Calculations on CaIn$_2$Te$_4$ (calcium indium telluride) (Cccm, #66) with r2SCAN+rVV10 yield a ratio of bulk modulus to shear modulus of 2.15, a v$_l$ of 2.95 km/s, a shear-wave speed c$_s$ of 1.58 km/s, an average speed of sound of 1.76 km/s, a Debye characteristic temperature of 162 K and a lower limit of lattice thermal conductivity of 0.32 W/mK.
With r2SCAN+rVV10, we obtain for La4GeSb2Te (P2/m) (remark: metallic, and in good metals electrons carry most of the heat) a ratio of bulk modulus to shear modulus of 1.76, a v$_l$ of 4.06 km/s, a shear-wave speed c$_s$ of 2.31 km/s, an average speed of sound of 2.56 km/s, a Debye characteristic temperature of 237 K and a lower limit of lattice thermal conductivity of 0.46 W/mK.
Calculations on Mn$_3$GaC (manganese gallium carbide) (Pm$\bar{3}$m, #221) with DFT-r2SCAN (remark: metallic, and in good metals electrons carry most of the heat) yield a ratio of bulk modulus to shear modulus of 1.66, a v$_l$ of 5.64 km/s, a shear-wave speed c$_s$ of 3.26 km/s, an average speed of sound of 3.62 km/s, a Debye characteristic temperature of 463 K and a lower limit of lattice thermal conductivity of 1.2 W/mK.
Calculations on PtCu4Zn5 (P4/mmm) with DFT-r2SCAN (remark: metallic, and in good metals electrons carry most of the heat) yield a ratio of bulk modulus to shear modulus of 3.43, a v$_l$ of 4.47 km/s, a shear-wave speed c$_s$ of 2.05 km/s, an average speed of sound of 2.31 km/s, a Debye characteristic temperature of 294 K and a lower limit of lattice thermal conductivity of 0.87 W/mK.
Calculations on Ti$_6$IrN (titanium iridium nitride) (P$\bar{1}$, #2) with DFT-r2SCAN (remark: metallic, and in good metals electrons carry most of the heat) yield a ratio of bulk modulus to shear modulus of 1.90, a v$_l$ of 6.25 km/s, a shear-wave speed c$_s$ of 3.47 km/s, an average speed of sound of 3.87 km/s, a Debye characteristic temperature of 469 K and a lower limit of lattice thermal conductivity of 1.2 W/mK.
With DFT-r2SCAN, we obtain for the Pd-Au-Ga compound Pd$_3$Au$_2$Ga$_2$ (C2/m, #12) (remark: metallic, and in good metals electrons carry most of the heat) a ratio of bulk modulus to shear modulus of 4.28, a v$_l$ of 3.67 km/s, a shear-wave speed c$_s$ of 1.55 km/s, an average speed of sound of 1.75 km/s, a Debye characteristic temperature of 206 K and a lower limit of lattice thermal conductivity of 0.59 W/mK.
With DFT-r2SCAN, we obtain for tetragonal SmCu4Al8 (I4/mmm, #139) (remark: metallic, and in good metals electrons carry most of the heat) a ratio of bulk modulus to shear modulus of 1.54, a v$_l$ of 6.34 km/s, a shear-wave speed c$_s$ of 3.74 km/s, an average speed of sound of 4.14 km/s, a Debye characteristic temperature of 499 K and a lower limit of lattice thermal conductivity of 1.3 W/mK.
Calculations on TaMo$_3$Ga$_2$C$_2$ (tantalum molybdenum gallium carbide) (P3m1, #156) with DFT-r2SCAN (remark: metallic, and in good metals electrons carry most of the heat) yield a ratio of bulk modulus to shear modulus of 1.98, a v$_l$ of 5.90 km/s, a shear-wave speed c$_s$ of 3.24 km/s, an average speed of sound of 3.62 km/s, a Debye characteristic temperature of 452 K and a lower limit of lattice thermal conductivity of 1.2 W/mK.
With r2SCAN+rVV10, we obtain for Hg3ZrSe2Cl6 (P21/c) a ratio of bulk modulus to shear modulus of 2.38, a v$_l$ of 2.64 km/s, a shear-wave speed c$_s$ of 1.37 km/s, an average speed of sound of 1.53 km/s, a Debye characteristic temperature of 152 K and a lower limit of lattice thermal conductivity of 0.33 W/mK.
With DFT-r2SCAN, we obtain for Ti2V3Fe (R-3m) (remark: metallic, and in good metals electrons carry most of the heat) a ratio of bulk modulus to shear modulus of 2.72, a v$_l$ of 6.50 km/s, a shear-wave speed c$_s$ of 3.23 km/s, an average speed of sound of 3.62 km/s, a Debye characteristic temperature of 447 K and a lower limit of lattice thermal conductivity of 1.2 W/mK.
With r2SCAN+rVV10, we obtain for C$_{12}$H$_{18}$Cl$_2$N$_2$O$_2$ (P$\bar{1}$, #2) a ratio of bulk modulus to shear modulus of 2.41, a v$_l$ of 3.92 km/s, a shear-wave speed c$_s$ of 2.03 km/s, an average speed of sound of 2.27 km/s, a Debye characteristic temperature of 321 K and a lower limit of lattice thermal conductivity of 1.0 W/mK.
With DFT-r2SCAN, we obtain for the Sc-Zn-In-Ga compound Sc$_4$Zn$_2$InGa (R$\bar{3}$m, #166) (remark: metallic, and in good metals electrons carry most of the heat) a ratio of bulk modulus to shear modulus of 1.77, a v$_l$ of 5.19 km/s, a shear-wave speed c$_s$ of 2.94 km/s, an average speed of sound of 3.27 km/s, a Debye characteristic temperature of 363 K and a lower limit of lattice thermal conductivity of 0.85 W/mK.
With DFT-r2SCAN, we obtain for Ca$_2$Ni$_3$SnGe (calcium nickel tin germanide) (Pmma, #51) (remark: metallic, and in good metals electrons carry most of the heat) a ratio of bulk modulus to shear modulus of 1.99, a v$_l$ of 4.82 km/s, a shear-wave speed c$_s$ of 2.64 km/s, an average speed of sound of 2.95 km/s, a Debye characteristic temperature of 328 K and a lower limit of lattice thermal conductivity of 0.79 W/mK.
With r2SCAN+rVV10, we obtain for C$_{28}$H$_{16}$Cu$_2$F$_8$N$_2$O$_{10}$ (P$\bar{1}$, #2) a ratio of bulk modulus to shear modulus of 2.45, a v$_l$ of 4.17 km/s, a shear-wave speed c$_s$ of 2.14 km/s, an average speed of sound of 2.40 km/s, a Debye characteristic temperature of 333 K and a lower limit of lattice thermal conductivity of 1.0 W/mK.
Calculations on AgCu$_2$NbSe$_4$ (silver copper niobium selenide) (P$\bar{4}$2m, #111) with r2SCAN+rVV10 yield a ratio of bulk modulus to shear modulus of 1.85, a v$_l$ of 3.30 km/s, a shear-wave speed c$_s$ of 1.85 km/s, an average speed of sound of 2.06 km/s, a Debye characteristic temperature of 212 K and a lower limit of lattice thermal conductivity of 0.47 W/mK.
With DFT-r2SCAN, we obtain for RuPdZnAl (F-43m) (remark: metallic, and in good metals electrons carry most of the heat) a ratio of bulk modulus to shear modulus of 1.98, a v$_l$ of 5.94 km/s, a shear-wave speed c$_s$ of 3.26 km/s, an average speed of sound of 3.64 km/s, a Debye characteristic temperature of 455 K and a lower limit of lattice thermal conductivity of 1.2 W/mK.